Computed values

Calculations on an O atom (bonded to 1 Ga and 2 Zn at 1.77 to 1.94 Å) in reduced-density amorphous InGaZnO4 (ρ = 5.53 g cm⁻³) (quenched, defect-free, sample ID 2) with r2SCAN with semicore states (remark: such values missed their lab check; a learned potential made the glass; the sign means little, as η is near 1) yield a NQCC C_Q for ¹⁷O of -3.76 MHz.